First-principles data

Q: What does r²SCAN+U+rVV10 give for rubidium chromium titanium chloride (Rb₂CrTiCl₆) [C2/m] (remark: the magnetic order is undecided)?
A: The largest atomic moment is 3.40 μB, the magnetisation is 0.00 T and the lead of parallel spins over the best other order is -111.1 meV per magnetic atom.

Task: estimate the r2SCAN meta-GGA result for RbNaO2 [Pnma].
Answer: volume 16.2 Å³ per atom

Task: estimate the r²SCAN+U result for rubidium cobalt fluoride (RbCo₂F₇) [Amm2].
Answer: net magnetic moment 0.00 μB per atom

Q: What does r2SCAN meta-GGA give for thorium manganese nickel germanide (ThMnNiGe₂) [I-4m2]?
A: The volume is 17.8 Å³ per atom.

Task: estimate the r²SCAN+U result for NiMnP2O7 [C2].
Answer: volume 10.9 Å³ per atom

Experimentally, ZnGeP2 (I-42d) has a band gap of 2.2 eV (chalcopyrite, 0 K, direct).
Q: What does HSE06 hybrid DFT give for chalcopyrite ZnGeP₂ [I-42d]?
A: The computed band gap is 1.87 eV.

Task: estimate the r²SCANh result for TlBO₃ [R-3c].
Answer: volume 11.4 Å³ per atom

Task: estimate the r2SCAN meta-GGA result for manganese cobalt hydride (Mn₂Co₆H) [Fm-3m].
Answer: net magnetic moment 1.96 μB per atom

Task: estimate the r²SCAN+U result for nickel manganese chromium oxide (NiMnCr₂O₆) [R3].
Answer: formation energy -1.99 eV per atom

Task: estimate the the learned potential PET-MAD, at its own relaxed structure and not DFT's result for Sc4Hf6Pt3Si [P63/mmc].
Answer: volume in a learned potential, at its own relaxed structure 19.78 Å³ per atom, formation energy in a learned potential, at its own relaxed structures -0.687 eV per atom and energy above rivals in a learned potential, at its own relaxed structures 145 meV per atom

Task: estimate the HSE06 hybrid DFT result for calcium thorium fluoride (CaThF₆) [P-6m2].
Answer: formation energy -4.12 eV per atom

Experiment gives BeSiN2 (Pna21) a density of 3.24 g/cm³ (298 K, X-ray).
Task: estimate the r2SCAN meta-GGA result for orthorhombic BeSiN₂ [Pna2₁].
Answer: density 3.24 g/cm³, energy above competing phases -143 meV/atom and cohesive energy 5.91 eV/atom

Task: estimate the r²SCAN+U result for mercury cobalt oxide (HgCo₃O₆) [C2/m].
Answer: formation energy -0.94 eV per atom

Task: estimate the r²SCAN+rVV10 result for SrSbAs [P2₁/m].
Answer: density 5.51 g/cm³, energy above competing phases -3 meV/atom, cohesive energy 3.49 eV/atom and states at Fermi level 0.27 per eV per atom

Q: What does HSE06 hybrid DFT give for Cs2NaBiBr6 [Fm-3m]?
A: The computed least direct gap is 4.10 eV.

Q: What does r²SCAN+rVV10 give for lanthanum iron boride (LaFeB) [P4/nmm]?
A: The net magnetic moment is 0.00 μB per atom.

Task: estimate the DFT (PBE) result for Er₂HfO₄Br₂ [Ccce].
Answer: density 7.17 g/cm³ and energy above competing phases 44 meV/atom

Task: estimate the a learned potential, which relaxed it where DFT didn't result for the Ca-Mn-Ga-Sn compound CaMn₆Ga₄Sn₂ [P6/mmm].
Answer: volume, as a learned potential alone relaxes it 16.67 Å³ per atom, formation energy, as a learned potential alone relaxes it -0.198 eV per atom and energy above rivals, as a learned potential alone relaxes it 47 meV per atom

Q: What does r²SCAN+U+rVV10 give for rubidium iron chloride (Rb₃Fe₂Cl₈) [Amm2]?
A: The computed band gap is 1.45 eV.

Task: estimate the r2SCAN meta-GGA result for the Lu-Co-Be compound Lu₂Co₃Be₁₄ [R-3m].
Answer: density 5.58 g/cm³, energy above competing phases 13 meV/atom, cohesive energy 4.19 eV/atom and states at Fermi level 0.37 per eV per atom

In experiments on CrVO4 (CrVO4 type, Cmcm), the ordered moment is 2.1 μB (for Cr, neutron diffraction).
Task: estimate the r²SCAN+U result for chromium vanadium oxide (CrVO₄) [C2/m].
Answer: largest atomic moment 2.35 μB, magnetisation 0.00 T and lead of parallel spins over the best other order -9.6 meV per magnetic atom

Q: What does r²SCAN+rVV10 give for potassium osmium germanide (KOsGe₂) [R-3m]?
A: The net magnetic moment is 0.00 μB per atom.

Task: estimate the DFT (PBE) result for Re₃S₄Br [P-1].
Answer: volume 25.0 Å³ per atom

Task: estimate the r2SCAN meta-GGA result for Ce3Si2B12 [Cmmm].
Answer: density 5.03 g/cm³, energy above competing phases 10 meV/atom, cohesive energy 6.21 eV/atom and states at Fermi level 0.35 per eV per atom